Q: What does PBEsol give for a neutral Sn-on-Ge antisite defect in Si3GeSn2 (space group P3m1, #156) (24-atom cell)?
A: The average DOS within approximately ±0.4 eV of the Fermi level is 0.055 states/eV per atom.

Task: estimate the PBE result for Au2In4Ag3Sn (space group Amm2, #38) (remark: doubtful).
Answer: average DOS within approximately ±0.4 eV of the Fermi level 0.366 states/eV per atom

Q: What does PBEsol give for a Zn-for-Pt substitution in Ti2VPt (space group Fm-3m, #225) (1 in 8)?
A: The average DOS within approximately ±0.4 eV of the Fermi level is 1.000 states/eV per atom, the DOS spin polarization near E_F is -36.72 %, the net magnetic moment of the simulation cell (spin only) is 8.277 μ_B and the maximum spin magnetic moment on a single atom is 1.177 μ_B.

Task: estimate the r2SCAN result for a neutral Ba vacancy in BaAu2 (space group P6/mmm) (36-atom cell).
Answer: average DOS within approximately ±0.4 eV of the Fermi level 0.262 states/eV per atom

Q: What does PBEsol give for a neutral In-on-Al antisite defect (next to 2 As, 2 P and 2 Sb) in Al3InPAs2Sb (space group Amm2, #38) (32-atom cell)?
A: The average DOS within approximately ±0.4 eV of the Fermi level is 0.363 states/eV per atom.

Q: What does optB88-vdW give for α-MoB2 (space group P6/mmm)?
A: The average DOS within approximately ±0.4 eV of the Fermi level is 0.510 states/eV per atom.

Task: estimate the PBE result for a Sn-for-In substitution (next to 4 As) in In2GaAs2Sb (space group P3m1, #156) (12.5% Sn).
Answer: average DOS within approximately ±0.4 eV of the Fermi level 0.137 states/eV per atom

Task: estimate the AM05 result for a neutral vacancy in Ru (space group Fm-3m, #225) (27-atom cell).
Answer: average DOS within approximately ±0.4 eV of the Fermi level 1.027 states/eV per atom

Task: estimate the PBEsol result for a Ca-for-Sr substitution in β-SrSi2 (space group I41/amd, #141) (1 in 10).
Answer: average DOS within approximately ±0.4 eV of the Fermi level 0.290 states/eV per atom

Q: What does PBEsol give for HfZr3 (space group P63/mmc)?
A: The average DOS within approximately ±0.4 eV of the Fermi level is 1.027 states/eV per atom.

Task: estimate the r2SCAN result for a B-for-C substitution (next to 6 Zr) in Zr3NbC4 (space group R-3m, #166) (1 in 16).
Answer: average DOS within approximately ±0.4 eV of the Fermi level 0.235 states/eV per atom

Task: estimate the r2SCAN result for V (space group Im-3m).
Answer: average DOS within approximately ±0.4 eV of the Fermi level 1.575 states/eV per atom

Task: estimate the r2SCAN result for a neutral Si-site vacancy (site 8 of 8) in Si4C (space group Cm, #8) (30-atom cell).
Answer: average DOS within approximately ±0.4 eV of the Fermi level 0.195 states/eV per atom

Task: estimate the PBE+D3(BJ) result for Ge substituting for As in Zr2AlAsTe2 (space group P-4m2) (25% Ge).
Answer: average DOS within approximately ±0.4 eV of the Fermi level 0.275 states/eV per atom

Task: estimate the PBE result for a neutral Ge-site vacancy in ordered Si0.5Ge0.25Sn0.25 (space group R3m, #160) (28-atom cell).
Answer: average DOS within approximately ±0.4 eV of the Fermi level 0.218 states/eV per atom

Task: estimate the revPBE result for a neutral W-site vacancy (site 2 of 3) in NbW3S8 (space group Pmm2, #25) (24-atom cell).
Answer: average DOS within approximately ±0.4 eV of the Fermi level 0.233 states/eV per atom

Task: estimate the PBE result for the neutral C interstitial in HfWN2 (space group P-6m2, #187) (36-atom cell).
Answer: average DOS within approximately ±0.4 eV of the Fermi level 0.218 states/eV per atom

Q: What does PBE+D3(BJ) give for an As-for-Se substitution (next to 3 Hf) in HfTiSe2Te2 (space group P3m1, #156) (25% As)?
A: The average DOS within approximately ±0.4 eV of the Fermi level is 0.410 states/eV per atom.

Task: estimate the r2SCAN result for an As-for-Sn substitution (next to 2 Ge and 2 Sn) in ordered Sn0.5Ge0.25Si0.25 (space group Pmm2, #25) (6.25% As) (remark: doubtful).
Answer: average DOS within approximately ±0.4 eV of the Fermi level 0.135 states/eV per atom

Task: estimate the rSCAN result for Co substituting for Fe in marcasite FeTe2 (space group Pnnm) (25% Co).
Answer: average DOS within approximately ±0.4 eV of the Fermi level 0.540 states/eV per atom

Task: estimate the r2SCAN result for TiMoN2 (space group P-6, #174).
Answer: average DOS within approximately ±0.4 eV of the Fermi level 0.282 states/eV per atom

Q: What does PBE give for TaWMoP3 (space group Pm)?
A: The average DOS within approximately ±0.4 eV of the Fermi level is 0.416 states/eV per atom.

Task: estimate the vdW-DF2 result for an As-for-S substitution (site 4 of 4) in TaW2MoS8 (space group P-6m2, #187) (1 in 24).
Answer: average DOS within approximately ±0.4 eV of the Fermi level 0.210 states/eV per atom

Task: estimate the r2SCAN result for ordered Hf0.125Ti0.875Si (space group Pm, #6).
Answer: average DOS within approximately ±0.4 eV of the Fermi level 0.364 states/eV per atom

Task: estimate the PBEsol result for La2Mn3Ir3Ge4 (space group P2/m, #10).
Answer: average DOS within approximately ±0.4 eV of the Fermi level 0.642 states/eV per atom, DOS spin polarization near E_F -44.29 % and maximum spin magnetic moment on a single atom 2.482 μ_B

Task: estimate the PBEsol result for a Hg-for-In substitution in InGaScSb3 (space group I4mm, #107) (1 in 5).
Answer: average DOS within approximately ±0.4 eV of the Fermi level 0.471 states/eV per atom

Task: estimate the AM05 result for a S-for-C substitution (next to 2 Mo, 1 V and 3 W) in V2W2MoC3N2 (space group Cm, #8) (16.7% S).
Answer: average DOS within approximately ±0.4 eV of the Fermi level 0.247 states/eV per atom

Task: estimate the PBEsol result for a Sb-for-Si substitution in LaMn2Si2 (space group I4/mmm, #139) (under -1.5% of biaxial strain in the (001) plane, 10% Sb).
Answer: average DOS within approximately ±0.4 eV of the Fermi level 0.653 states/eV per atom, DOS spin polarization near E_F -8.95 %, net magnetic moment of the simulation cell (spin only) 17.05 μ_B and maximum spin magnetic moment on a single atom 1.852 μ_B

Q: What does LDA give for N substituting for O (next to 4 Mg and 2 Zn) in Mg6CrZnO8 (space group P4/mmm) (1 in 16)?
A: The average DOS within approximately ±0.4 eV of the Fermi level is 0.047 states/eV per atom, the DOS spin polarization near E_F is 77.88 %, the net magnetic moment of the simulation cell (spin only) is 7.001 μ_B and the maximum spin magnetic moment on a single atom is 3.170 μ_B.

Q: What does vdW-DF give for As substituting for S (site 4 of 4) in WMoS2Te2 (space group Pm) (25% As) (remark: doubtful: it relaxed to a cell whose proportions differ from the given one's by over 8%)?
A: The average DOS within approximately ±0.4 eV of the Fermi level is 0.400 states/eV per atom.

Task: estimate the RPBE result for ordered Al0.5In0.5Sb (space group P4/mmm, #123) (remark: doubtful).
Answer: average DOS within approximately ±0.4 eV of the Fermi level 0.526 states/eV per atom

Task: estimate the PBE result for a neutral Ag-site vacancy in CaAg (space group Cmcm, #63) (24-atom cell).
Answer: average DOS within approximately ±0.4 eV of the Fermi level 0.559 states/eV per atom